DFT results

| compound | symmetry | system | theory | result |
|---|---|---|---|---|
| hexagonal strontium platinum boride (SrPt2B) | P6_222 | - | r2SCAN | minimum plasma energy over polarizations 2.21 eV |
| orthorhombic Ba-Ca-Au compound BaCa2Au4 | Immm | wavelength: 633, thickness: 10 | PBE | minimum plasma energy over polarizations 3.20 eV; reflectance at 633 nm 56 %; Q_LSP (−ε′/ε″) at 633 nm 0.42; L* colour parameter 78; a* (+ red, − green) 0.00; CIELAB yellow-blue coordinate b* 10 |
| Mg5Pd4As3 | P-43m | - | r2SCAN | minimum plasma energy over polarizations 3.46 eV; total solar absorptance of a smooth, flat surface 41 %; Q_LSP (−ε′/ε″) at 633 nm 0.90; reflectance at 633 nm 68 %; daylight transmittance at a film thickness of 10 nm 47 % |
| RbMo3S3 | P63/m | - | r2SCAN | minimum plasma energy over polarizations 0.02 eV; total solar absorptance of a smooth, flat surface 66 %; daylight transmittance at a film thickness of 200 nm 6 %; ratio of the two largest principal plasma energies (smaller/larger) 0.01 |
| hexagonal Y-Mg-Al compound YMgAl | P-62m | wavelength: 532, thickness: 10 | r2SCAN | minimum plasma energy over polarizations 1.46 eV; reflectance at 532 nm 64 %; Q_LSP (−ε′/ε″) at 532 nm 0.45; L* colour parameter 83; a* (+ red, − green) -4; CIELAB yellow-blue coordinate b* 4 |
| CaPtN | P-6m2 | - | r2SCAN+rVV10 | minimum plasma energy over polarizations 0.65 eV; total solar absorptance of a smooth, flat surface 55 %; Q_LSP (−ε′/ε″) at 633 nm 0.76; reflectance at 633 nm 46 %; ΔR between polarizations at 633 nm 74 points |
| orthorhombic CuS | Cmcm | - | r2SCAN+rVV10 | minimum plasma energy over polarizations 1.40 eV; total solar absorptance of a smooth, flat surface 60 %; Q_LSP (−ε′/ε″) at 633 nm 0.00; reflectance at 633 nm 13 % |
| rhombohedral Sr-Cu-Hg compound Sr2Cu2Hg | R-3m | wavelength: 555, thickness: 10 | PBEsol | minimum plasma energy over polarizations 3.15 eV; ratio of the two largest principal plasma energies (smaller/larger) 1; reflectance at 555 nm 63 %; Q_LSP (−ε′/ε″) at 555 nm 1.06; L* colour parameter 83; a* (+ red, − green) 3 |
| L12 yttrium trialuminide | - | wavelength: 633, thickness: 10 | PBE | minimum plasma energy over polarizations 5.76 eV; lowest plasmon energy 14.24 eV; reflectance at 633 nm 64 %; Q_LSP (−ε′/ε″) at 633 nm 0.00; L* colour parameter 86; a* (+ red, − green) -3 |
| CaCu3Ga2 | Cmmm | wavelength: 555, thickness: 10 | PBEsol | minimum plasma energy over polarizations 5.60 eV; ratio of the two largest principal plasma energies (smaller/larger) 0.92; reflectance at 555 nm 61 %; Q_LSP (−ε′/ε″) at 555 nm 0.60; L* colour parameter 82; a* (+ red, − green) -1 |
| tetragonal thallium copper selenide (TlCu2Se2) | I4/mmm | - | r2SCAN+rVV10 | minimum plasma energy over polarizations 2.08 eV; total solar absorptance of a smooth, flat surface 61 %; Q_LSP (−ε′/ε″) at 633 nm 0.00; reflectance at 633 nm 28 % |
| trigonal aluminum zirconium nitride (AlZr4N5) | P3m1 | - | r2SCAN | minimum plasma energy over polarizations 0.71 eV; total solar absorptance of a smooth, flat surface 27 %; Q_LSP (−ε′/ε″) at 800 nm 0.33; reflectance at 800 nm 76 %; daylight transmittance at a film thickness of 10 nm 64 %; ΔR between polarizations at 800 nm 1 points |
| tetragonal silver strontium oxide (AgSrO2) | P4/mmm | - | r2SCAN+rVV10 | minimum plasma energy over polarizations 0.73 eV; total solar absorptance of a smooth, flat surface 52 %; Q_LSP (−ε′/ε″) at 633 nm 0.48; reflectance at 633 nm 52 % |
| monoclinic Y-Tc-Ru-Al compound Y2TcRu2Al | C2/m | wavelength: 450, thickness: 10 | PBEsol | minimum plasma energy over polarizations 3.92 eV; reflectance at 450 nm 59 %; Q_LSP (−ε′/ε″) at 450 nm 0.31; L* colour parameter 82; a* (+ red, − green) 1; CIELAB yellow-blue coordinate b* 1 |
| YNi2Zn3 | P6/mmm | wavelength: 633, thickness: 10 | PBEsol | minimum plasma energy over polarizations 4.81 eV; reflectance at 633 nm 54 %; Q_LSP (−ε′/ε″) at 633 nm 0.46; L* colour parameter 78; a* (+ red, − green) -2; CIELAB yellow-blue coordinate b* 0.00 |
| tetragonal Li-Cu-Sn compound Li5CuSn2 | I-42d | - | r2SCAN | minimum plasma energy over polarizations 5.00 eV; total solar absorptance of a smooth, flat surface 34 %; Q_LSP (−ε′/ε″) at 633 nm 1.78; reflectance at 633 nm 64 %; ΔR between polarizations at 633 nm 2 points; ratio of the two largest principal plasma energies (smaller/larger) 0.87 |
| PdCu3Zn4 | Im-3m | - | r2SCAN | minimum plasma energy over polarizations 8.58 eV; total solar absorptance of a smooth, flat surface 17 %; Q_LSP (−ε′/ε″) at 633 nm 5.25; reflectance at 633 nm 92 %; daylight transmittance at a film thickness of 10 nm 60 % |
| Sn2SbTe | P4/mmm | wavelength: 633, thickness: 10 | PBEsol | minimum plasma energy over polarizations 6.19 eV; reflectance at 633 nm 79 %; Q_LSP (−ε′/ε″) at 633 nm 0.97; L* colour parameter 92; a* (+ red, − green) -1; CIELAB yellow-blue coordinate b* -1 |
| cubic Mg-Au-Al compound MgAuAl | F-43m | - | r2SCAN | minimum plasma energy over polarizations 7.78 eV; total solar absorptance of a smooth, flat surface 19 %; Q_LSP (−ε′/ε″) at 633 nm 3.38; reflectance at 633 nm 88 %; daylight transmittance at a film thickness of 10 nm 51 % |
| tetragonal strontium bismuth copper oxide (Sr2Bi2CuO6) | I4/mmm | - | r2SCAN | minimum plasma energy over polarizations 0.24 eV; total solar absorptance of a smooth, flat surface 70 %; daylight transmittance at a film thickness of 200 nm 22 % |
| triclinic scandium zirconium sulfide (Sc2Zr3S7) | P-1 | wavelength: 633, thickness: 200 | PBEsol | minimum plasma energy over polarizations 3.44 eV; ratio of the two largest principal plasma energies (smaller/larger) 0.86; reflectance at 633 nm 25 %; Q_LSP (−ε′/ε″) at 633 nm 0.00; L* colour parameter 54; a* (+ red, − green) 5 |
| CaMg3Pd2 | P6/mmm | wavelength: 532, thickness: 10 | PBEsol | minimum plasma energy over polarizations 4.98 eV; ratio of the two largest principal plasma energies (smaller/larger) 0.71; reflectance at 532 nm 65 %; Q_LSP (−ε′/ε″) at 532 nm 1.44; L* colour parameter 87; a* (+ red, − green) 2 |
| tetragonal scandium copper arsenide (ScCuAs2) | P4/nmm | wavelength: 1550, thickness: 10 | PBEsol | minimum plasma energy over polarizations 2.41 eV; ratio of the two largest principal plasma energies (smaller/larger) 1; reflectance at 1550 nm 72 %; Q_LSP (−ε′/ε″) at 1550 nm 0.81; L* colour parameter 77; a* (+ red, − green) 2 |
| cubic magnesium platinum germanide (MgPtGe) | F-43m | wavelength: 532, thickness: 10 | PBEsol | minimum plasma energy over polarizations 7.09 eV; ratio of the two largest principal plasma energies (smaller/larger) 1; reflectance at 532 nm 65 %; Q_LSP (−ε′/ε″) at 532 nm 1.42; L* colour parameter 86; a* (+ red, − green) -2 |
| monoclinic calcium lutetium carbide (CaLuC4) | C2/m | - | r2SCAN | minimum plasma energy over polarizations 3.17 eV |
| orthorhombic calcium bismuth iodide (CaBiI) | Cmcm | - | r2SCAN | minimum plasma energy over polarizations 0.04 eV; total solar absorptance of a smooth, flat surface 44 %; Q_LSP (−ε′/ε″) at 633 nm 0.26; reflectance at 633 nm 63 %; daylight transmittance at a film thickness of 10 nm 83 %; ΔR between polarizations at 633 nm 59 points |
| LiPtAl2 | Fm-3m | - | r2SCAN | minimum plasma energy over polarizations 7.14 eV; total solar absorptance of a smooth, flat surface 30 %; Q_LSP (−ε′/ε″) at 800 nm 5.41; reflectance at 800 nm 92 %; daylight transmittance at a film thickness of 10 nm 85 %; ΔR between polarizations at 800 nm 0 points |
| hexagonal Na-Mg-Sn compound NaMgSn | P6_3/mmc | - | r2SCAN+rVV10 | minimum plasma energy over polarizations 3.45 eV; total solar absorptance of a smooth, flat surface 44 %; Q_LSP (−ε′/ε″) at 1064 nm 0.67; reflectance at 1064 nm 70 %; daylight transmittance at a film thickness of 10 nm 35 %; ΔR between polarizations at 1064 nm 33 points |
| orthorhombic K-Bi compound KBi | Imma | - | r2SCAN | minimum plasma energy over polarizations 1.71 eV; total solar absorptance of a smooth, flat surface 51 %; Q_LSP (−ε′/ε″) at 1550 nm 0.00; reflectance at 1550 nm 33 %; ΔR between polarizations at 1550 nm 47 points; ratio of the two largest principal plasma energies (smaller/larger) 0.67 |
| trigonal Ni1 Sb1 Te1 | P3m1 | wavelength: 633, thickness: 10 | PBE | minimum plasma energy over polarizations 4.16 eV; reflectance at 633 nm 67 %; Q_LSP (−ε′/ε″) at 633 nm 0.43; L* colour parameter 85; a* (+ red, − green) -1; CIELAB yellow-blue coordinate b* 6 |
| orthorhombic Ca-Ir-Ga compound CaIrGa | Pnma | wavelength: 633, thickness: 10 | PBE | minimum plasma energy over polarizations 3.32 eV; reflectance at 633 nm 63 %; Q_LSP (−ε′/ε″) at 633 nm 0.18; L* colour parameter 83; a* (+ red, − green) 0.00; CIELAB yellow-blue coordinate b* 5 |
| cubic Mg-Au-In compound MgAuIn | F-43m | - | r2SCAN | minimum plasma energy over polarizations 7.62 eV; total solar absorptance of a smooth, flat surface 21 %; Q_LSP (−ε′/ε″) at 633 nm 3.08; reflectance at 633 nm 87 %; daylight transmittance at a film thickness of 10 nm 53 % |